[PBEsol] Hf2Zr2N3 in R3m: formation energy per atom = -1.69 eV per atom
[LDA] Pt₇PdGeSi₇ in #6, [001] axis strained uniaxially by +1.5%: electronic DOS in a window of about ±0.4 eV centered on the Fermi energy = 0.287 states/eV per atom
[LDA] RbYAl₈ in #12, in the KYAl₈ lattice: average nearest-neighbor distance = 2.696 Å, mean bond length between the Rb site and its 22 nearest neighbours = 3.653 Å
[r²SCAN] V3WO8 in Cmmm: volume per atom = 10.4 Å³/atom
[PBE] NaLi₂CuTiSe₄ in #111, (001) plane strained biaxially by -3%, remaining dimensions unchanged: strain energy per atom = 9.307 meV atom⁻¹, direction-averaged in-plane stress σ_ip (positive for tension) = -2.047 GPa
[PBE] MoSSe, two-dimensional crystal: a = 3.249 Å, average nearest-neighbor distance = 2.458 Å, thickness between the outermost atoms = 3.234 Å, min. Mo–1NN distance = 2.420 Å, distance from Mo to its farthest first-shell neighbor = 2.535 Å
[MACE-MPA-0 (machine-learned potential)] GaTa in Cmmm, +3% uniaxial strain along [010], other dimensions held: lowest zone-center optical phonon frequency (negative if imaginary) = 46.94 cm⁻¹
[PBEsol] B1 VC, (001)-plane biaxial strain: +1.6%: electronic DOS in a window of about ±0.2 eV centered on the Fermi energy = 0.573 states/eV per atom, average Fermi velocity = 4.604 10⁵ m/s, strain energy per atom = 9.718 meV atom⁻¹, direction-averaged in-plane stress σ_ip (positive for tension) = 11.36 GPa